Computed values

Si0.5Ge0.5(100)-(2×1), with one F on each dimer atom, etch step (*GeF)(*Si)2SiF + HF(g) → (*GeF)(*Si)SiF2 + *SiH (HF breaking the Si-Si back bond), at the Si that starts bonded to F at 1.60, Si at 2.35, Si at 2.36 and Ge at 2.47 Å, whose 2.36 Å bond breaks, 1.22 nm² cell / transition-state theory on RPBE//r2SCAN+rVV10 (remark: r2SCAN+rVV10 missed its lab check on barriers; one random arrangement of the alloy) / log10 of the rate of crossing the barrier in s⁻¹ (from the gas at 1 Torr, per free site, 25 °C) -21.2 / log10 of the rate of crossing the barrier in s⁻¹ (from the gas at 1 Torr, per free site, 250 °C) -10.8 / log10 of the rate of crossing the barrier in s⁻¹ (from the gas at 1 Torr, per free site, 600 °C) -5.2
amorphous SiO2 with a surface F coverage of 4.1 nm⁻², etch step (*O)SiF3 + HF(g) → *OH + SiF4(g) (HF breaking the last Si-O back bond; once the site has reacted with 1 HF), reacting Si initially has nearest neighbors F at 1.56, 1.57 and 1.57 Å and O at 1.61 Å and loses its bond to the one at 1.61 Å, 1.45 nm² cell / transition-state theory on HSE06-D3(BJ)//r2SCAN+rVV10 (remark: r2SCAN+rVV10 missed its lab check on barriers; one patch of a glass that a learned potential made; one site of one small amorphous model; the surface is metastable, as it has a lower form) / log10 of the rate of crossing the barrier in s⁻¹ (from the gas at 1 Torr, per free site, 25 °C) -12.1 / log10 of the rate of crossing the barrier in s⁻¹ (from the gas at 1 Torr, per free site, 250 °C) -5.9 / log10 of the rate of crossing the barrier in s⁻¹ (from the gas at 1 Torr, per free site, 600 °C) -2.5 / log10 of the rate constant of crossing the barrier in s⁻¹ (from the adsorbed state, 25 °C) -5.7 / log10 of the rate constant of crossing the barrier in s⁻¹ (from the adsorbed state, 250 °C) 1.6
Si(001)-(2×1):H, reaction SiHCl3(g) + H* → SiHCl2* + HCl(g) (exchange with a surface group; the two bonds swap partners) at a surface Si atom, in-plane supercell area 2.36 nm² / transition-state theory on rev-vdW-DF2//r2SCAN+rVV10 (remark: not checked against measurements) / log10 of the rate of crossing the barrier in s⁻¹ (from the gas at 1 Torr, per free site, 400 °C) -9.5 / log10 of the rate of crossing the barrier in s⁻¹ (from the gas at 1 Torr, per free site, 600 °C) -6.8 / log10 of the rate of crossing the barrier in s⁻¹ (from the gas at 1 Torr, per free site, 800 °C) -5.0 / log10 of the rate of crossing the barrier in s⁻¹ (from the gas at 1 Torr, per free site, 1000 °C) -3.8 / log10 of the rate constant of crossing the barrier in s⁻¹ (from the adsorbed state, 400 °C) -0.4 / log10 of the rate constant of crossing the barrier in s⁻¹ (from the adsorbed state, 600 °C) 2.7